Simulation summary

Ag1 Ba1 Pd1 Sr1 (space group F-43m); MS1; density of states within about 0.2 eV of the Fermi level: 0.565 states/eV per atom; mean Fermi velocity: 5.506 10⁵ m/s
Au5 Mg1 Sr1 (space group I-4m2), magnesium-site lead (Pb_Mg), on 1 of 4 sublattice sites; PET-MAD-S 1.6 (machine-learned potential); substitution energy: 1.44 eV
Rh3 W1 (space group Pmmn), (100) face, film 6.5 angstroms in thickness; PBEsol; density of states within about 0.2 eV of the Fermi level: 1.267 states/eV per atom
H5 Mg1 Rb3 (space group I4/mcm), magnesium-site indium (In_Mg), on 1 of 4 sublattice sites; SevenNet-l3i5+D3(BJ) (machine-learned potential); substitution energy: -0.01 eV